First-principles data

1. [In(C₃H₃NS)(H₂O)₅]³⁺(aq), octahedral, singlet, ligand bound by 1 ring N; ligand, in any protonation state: thiazole: B3LYP-D4/C-PCM with no outer waters length of the bond between In and the ring N of the ligand 2.193 angstrom, shortest In–Ow bond distance 2.210 angstrom, longest In–water bond distance 2.216 angstrom
2. [In(C₂H₃N₃)(H₂O)₅]³⁺(aq), octahedral, singlet, ligand bound by 1 ring N, protonated at ring N; ligand, in any protonation state: 1,2,3-triazole: B3LYP-D4/C-PCM with no outer waters length of the bond between In and the ring N of the ligand 2.198 angstrom, shortest In–Ow bond distance 2.202 angstrom, longest In–water bond distance 2.218 angstrom
3. [In(C₃H₄N₂)₂(H₂O)₄]³⁺(aq), octahedral, singlet, ligand bound by 2 ring N, protonated at ring N ×2; ligand, in any protonation state: imidazole: B3LYP-D4/C-PCM with no outer waters length of the bond between In and the ring N of the ligand 2.165 angstrom, shortest In–Ow bond distance 2.253 angstrom, longest In–water bond distance 2.260 angstrom